Calculated properties

crystal	symmetry	functional	ε′(633 nm)	imaginary permittivity ε″ at 633 nm
trigonal Mg6RhCu2	P-3m1	DFT-r2SCAN	-17	21
tetragonal BaMgGe	P4/nmm	DFT-r2SCAN	18	21
cubic Ho3Os4Si13	Pm-3n	DFT-r2SCAN	16	19
orthorhombic La5In2Ga	Pbam	DFT-r2SCAN	-4.2	23